{"compound": "strontium nickel arsenide (SrNi4As2)", "space_group": "R-3m", "method": "r2SCAN+rVV10", "magnetization M [μB/atom]": 0.0}
{"compound": "KC4O3N2H4I", "space_group": "P21/c", "method": "r²SCAN", "magnetization M [μB/atom]": 0.0}